According to r²SCAN on r²SCAN+rVV10 geometries, a C atom (bonded to 3 H and C) of intact adsorbed EtSH on bare 4H-SiC(11-20) (coverage 0.93 per nm²) (remark: at best metastable, as a reacted form is lower) has a Bader effective charge of carbon in the ground state of 0.01 e, a Bader charge on C in the core-hole state, including the charge of the hole of -1.08 e and an adsorbate's uptake of Bader electrons in response to core ionisation (overstates the charge transfer) of 0.17.

At the rev-vdW-DF2 level, the band of the N-C stretch of CH2 bonded to N and Ru (mixed with the N-C stretch of CH3 bonded to N; one mode per cell) at the reacting site after the step NMe2* → MeN=CH2* + H* (earlier: NMe2 is adsorbed alone) on bare Ru(0001) (1.0 nm² cell) (remark: such values missed their lab check in r2SCAN+rVV10; the product may have lower forms) shows a band position (harmonic approximation) of 907 cm⁻¹.

At the r2SCAN meta-GGA level, Fe on the Ti site in anatase (TiO2) (total magnetization (μB): 4 for q = 0, 5 for q = -1) (remark: the carrier changes its orbital on the way; the host also self-traps holes; such barriers missed their lab check, and real ones can be far lower) shows a Marcus barrier for hole capture in charge state -1 of 0.00 eV.

At the rev-vdW-DF2 level, CNH2(ads) → NH2(ads) + C(ads) on the mixed Al/Cu-terminated θ-CuAl2(101) surface (remark: not checked against measurements; the surface itself rearranges) shows a ΔE_rxn (species adsorbed separately) of -0.77 eV.

At the RPBE on r²SCAN geometries level, solute Pt atoms in B2 Zr1 [P6/mmm] (Δμ_i ≤ 0 and vacancy E_f ≥ 0 as the only bounds on the rich limits, no limits from other compounds) (remark: not checked against measurements; may not be converged with the cell's size; this route is in doubt) shows an activation energy for interstitial diffusion at equilibrium under Zr-rich conditions, referenced to the most stable site of 9.17 eV and an activation energy for interstitial diffusion at equilibrium under B-rich conditions, referenced to the most stable site of 8.96 eV.

At the r2SCAN meta-GGA level, an O atom (bonded to 2 In and 1 Zn; 3.38 Å from the defect) at interstitial H (charge -1; as H on metal; nearest metals Ga at 1.7 Å, Zn at 1.9 Å, Zn at 2.6 Å, Ga at 3.1 Å and Ga at 3.3 Å) in amorphous In-Ga-Zn-O (In:Ga:Zn = 1:4:1) (remark: such values missed their lab check; a learned potential made the glass; usually not the lowest form at this charge) shows an oxygen-17 quadrupolar coupling C_Q of 5.60 MHz and a η_Q of 0.52.

At the LAK ΔSCF on r²SCAN geometries level, an In atom (neighbours O at 2.06, 2.10, 2.14, 2.17 and 2.50 Å; nearest metal In at 3.15 Å; 2.62 Å from the defect) at interstitial H (charge +1; as a hydroxyl; nearest metals Zn at 2.4 Å, In at 2.6 Å, In at 2.7 Å, In at 3.0 Å and In at 3.1 Å) in amorphous In-Zn-O with In:Zn = 5:1 (remark: not checked against measurements; a learned potential made the glass; without the cell's charged background, about 0.2 eV higher per unit of positive charge) shows an indium 3d core-level binding energy minus its mean value in the film without defects of 0.19 eV.

According to HSE06 hybrid DFT, a Si3≡Si• dangling bond near the Al2O3/Si(001) interface (0.9 Å into the Si from interface 1, the upper (001) face of Si against Al2O3, total charge +1, reaction: Si-H → bare Si + H in a nearby bond) (remark: one path at one site in one model; this method missed its lab check) has a saddle-point energy vs. neutral passivated site plus a hole at E_V of Si of 1.82 eV.

At the r²SCAN+rVV10//rev-vdW-DF2 level, the surface reaction WBr5* → WBr4* + Br* on silicon-terminated tetragonal WSi2(112) precovered with 4.8 CH3/nm² (A = 1.24 nm²) (remark: the same calculation in rev-vdW-DF2 missed its lab check on clean surfaces' barriers; the surface itself rearranges; the layer rearranges into a higher form than its reference, and a lower one may exist; any barrier to entering the layer is left out) shows a transition-state level on the energy profile, with the gas-phase reactant as zero of -0.69 eV.

At the HSE06 hybrid DFT level, Ta on Hf's site next to interstitial N in monoclinic HfO2 [P21/c] (charge -3, spin 1/2, about C1 symmetry, nucleus: Hf with 7 O at 2.06 to 2.20 Å, 3.38 Å from the atom with the most spin) (remark: hardly checked against measurements for such a metal; the isotropic part lacks core polarization) shows a ¹⁷⁷Hf A-tensor eigenvalue of smallest magnitude of 8.81 MHz, a ¹⁷⁷Hf principal hyperfine coupling constant (middle by magnitude) of 9.58 MHz and a principal component of A(¹⁷⁷Hf) with the largest absolute value of 10.5 MHz.

According to r²SCAN with HSE06 band edges, Zr on the In site in Al3 In1 P4 [P-43m] (ordered alloy) (remark: a further charge may be stable; this method missed its lab check) has an upper limit of the stable charge-state range of 1 e and a lowest stable defect charge state of 0.00 e.

At the r²SCAN with HSE06 band edges level, Br on N's site in BN [F-43m] (in the growth that favours it most, with chemical potentials relative to the elements of -1.08 eV for Br and -2.63 eV for N) (remark: not converged with the cell's size; an unsure finite-size correction; not checked against measurements) shows a ΔE_f(q = +2) with the Fermi energy at the VBM of 5.11 eV and a formation energy with the Fermi level at midgap of 10.90 eV.

According to r²SCAN+rVV10, a w-Al0.67Sc0.33N(0001) capacitor (Pt(111) electrodes, shorted, V = 0) (8 cation planes thick, ordered alloy with zigzag chains of the rarer cation, fcc Pt strained to fit the film, abrupt single-domain model, polarized from bottom to top, with one added N atom in the layer of cation plane 7 from the bottom, one per 55 Å², neutral cell, planes counted from the interface that the polarization points away from) (remark: not checked against measurements) has an out-of-plane polar shift between the cation and anion sublattices at cation layer 1 of 0.45 Å, an out-of-plane polar shift between the cation and anion sublattices at cation layer 2 of 0.52 Å, an out-of-plane polar shift between the cation and anion sublattices at cation layer 3 of 0.52 Å, an out-of-plane polar shift between the cation and anion sublattices at cation layer 4 of 0.52 Å, an out-of-plane polar shift between the cation and anion sublattices at cation layer 5 of 0.51 Å and an out-of-plane polar shift between the cation and anion sublattices at cation layer 6 of 0.51 Å.

At the rev-vdW-DF2 level, the reaction HF* → F* + H* on Al-terminated Al3Ti(110) precovered with 15.0 F per nm² (1.4 nm² cell) (remark: the layer has a lower arrangement that the search missed; the barrier may be too high, as the path starts above the reactants' lowest state; the surface itself rearranges; counts from the reactant's rearranged layer; the top may be too high, as its layer is in a higher form than the reactant's; may include a further rebuilding of the surface; a lower path, on which other bonds change too, may exist; the saddle is mainly another motion than the bond's breaking) shows a breaking F-H bond distance at the TS of 1.01 Å, an absolute value of the transition-state imaginary frequency, frozen slab of 101 cm⁻¹, a transition-state net Bader charge of the adsorbate of -0.26 e and an E_ZPE(TS) − E_ZPE(IS) of -0.04 eV.

According to r2SCAN meta-GGA, an O atom (bonded to 2 In and 2 Zn; 2.50 Å from the defect) at an O vacancy with one H 4.4 Å away (charge -1; as H on metal; the missing O was bonded to 2 In and 2 Zn; the metals nearest to the vacant site are In at 1.8 Å, In at 2.0 Å, Zn at 2.2 Å, Zn at 3.2 Å and In at 3.5 Å) in amorphous In-Zn-O with In:Zn = 2:1 (remark: such values missed their lab check; a learned potential made the glass; the structure isn't a minimum in HSE06; it may ionize in a larger cell; metals trap two of the electrons, and in HSE06 such forms are almost never as stable as charge +1) has an oxygen-17 quadrupolar coupling C_Q of 1.95 MHz and a η_Q of 0.47.

At the LAK on r²SCAN geometries level, an O atom (neighbours Ga at 1.83 Å (which has 4 O), Ga at 1.87 Å (5 O), Ga at 1.93 Å (5 O); 2.48 Å from the defect) at an O vacancy holding two H (charge 0; as two H on metals; the missing O was bonded to 3 Ga; nearest metals Ga at 1.9 Å, Ga at 2.1 Å, Ga at 2.6 Å, Ga at 3.0 Å and Ga at 3.4 Å) in amorphous Ga-Zn-O with Ga:Zn = 5:1 (remark: such values missed their lab check; a learned potential made the glass) shows an oxygen-17 quadrupolar coupling C_Q of 5.42 MHz and a η_Q of 0.34.

According to harmonic transition-state theory on r²SCAN+rVV10//rev-vdW-DF2, the reaction SiH3Cl* → SiH2Cl* + H* on Ru/Si-terminated CsCl-type RuSi(110) precovered with 13.4 O per nm² (0.97 nm² cell) (remark: the same calculation in rev-vdW-DF2 missed its lab check on clean surfaces' barriers; the layer has a lower arrangement that the search missed; the surface itself rearranges; counts from the reactant's rearranged layer; may include a further rebuilding of the surface; may be too fast, as any rise to the separated fragments isn't counted) has a log10(reaction probability per collision from the gas) at 300 °C, site blocking by the layer ignored of -14.6.

At the r²SCAN ΔSCF on r²SCAN+rVV10 geometries level, a surface Co atom (bonded to 9 Co, and to I of the adsorbate; 0.1 Å above the adsorbate-free surface's top heavy atom; one of 2 alike) beside intact adsorbed EtI on adsorbate-free Co(0001) (1.19 nm⁻² coverage) (remark: its lab check passed, but had no case like this; its calibration, in a metal, may not carry over; at best metastable, as a reacted form is lower; about the mean of a spin-split line) shows a Co 2p3/2 core-level binding energy relative to E_F (calibrated against one experimental peak) of 778.27 eV.

At the DFT (PBEsol) level, Na-substituted SrTiO3 perovskite (2 Na replacing Sr, 1 O vacancy, 8-f.u. cell) (stress-free P1 cell, most stable ordering found, pseudocubic frame with a ≤ b ≤ c) (remark: not checked against measurements; the cell is polar, so this may be a frozen ferroelectric's response; its symmetry isn't settled; omits the quantum motion that keeps real SrTiO3 non-polar; includes local shifts around the defects) shows a P_ionic from formal oxidation states of 12.4 μC cm⁻².

According to DD-r²SCAN, Fe in an interstitial position in beta-Si3N4 (ground-state configuration in each charge state) (remark: the supercell may bias an open shell's anisotropy; not checked against measurements) has an isotropic elastic dipole in charge state +1 with the Fermi level at the VBM (positive for lattice expansion) of 3.1 eV.

At the DD-r²SCAN level, Ir on the In site in bixbyite In2O3 (at the In site with 6 O neighbors (average distance 2.18 Å), spin moment 2 μB in the +2 charge state and 1 μB in the +1 charge state) (remark: such barriers missed their lab check, and real ones can be far lower) shows a Marcus barrier for conduction-band electron capture by the +2 charge state of 0.39 eV.

At the ωB97M-V/C-PCM//B3LYP-D4 level, the aqueous oxidation of the Si-Si bond of SiH(OH)-Si on an edge of a ten-atom cage cut from silicon and capped with H, as on a (100) face (a cluster model of silicon) by H2O2 with HF (3 further explicit waters, etchant at 1 mol/L, its parts already together, multistep oxidation) (remark: this method missed its lab check) shows a relative Gibbs energy of the pre-reactive complex (25 °C, separated reactants as zero) of 20.8 kJ/mol, a free energy of TS1 with respect to the isolated reactants at 25 °C (Si–O formation with 5 H transfers) of 67.1 kJ/mol, a free energy of the adduct intermediate relative to the isolated reactants at 25 °C of 36.0 kJ/mol, a relative Gibbs energy of TS2 at 25 °C (forming Si–O, breaking Si–Si and O–O, 3 H transfers, separated reactants = 0) of 75.2 kJ/mol and a G(product complex) − G(separated reactants) at 25 °C of -487.8 kJ/mol.

At the r2SCAN meta-GGA level, a Ga atom (bonded to 4 O; 3.22 Å from the defect) at an O vacancy with one H 2.7 Å away (charge -1; as H on metal; the missing O was bonded to 2 In and 1 Zn; the metals nearest to the vacant site are Zn at 1.7 Å, In at 1.7 Å, In at 2.3 Å, Zn at 3.2 Å and In at 3.3 Å) in underdense amorphous InGaZnO4 of density 5.53 g/cm³ (remark: not checked against measurements; a learned potential made the glass; metals trap two of the electrons, and in HSE06 such forms are almost never as stable as charge +1; without the cell's charged background, about 0.2 eV higher per unit of positive charge; with the core hole its sign may differ) shows an initial-state Ga 1s binding energy relative to the average for gallium in the defect-free film of -0.25 eV and an initial-state Ga 1s core-level shift (CLS) from the same atom's binding energy in the pristine structure of -0.01 eV.

According to rev-vdW-DF2, the band of the rock of CH3 bonded to Si (the higher in wavenumber of 2 such; 2 modes per cell) at the reacting site after the step SiMe2(NMe2)2 → SiMe2(NMe2)* + NMe2* on pristine α-Al2O3(0001) (simulation cell of 1.4 nm²) (remark: not checked against measurements; other bonds also changed, which the equation doesn't show; the product may have lower forms) has a per-cell infrared absorption intensity for light polarized normal to the surface of 57 km/mol.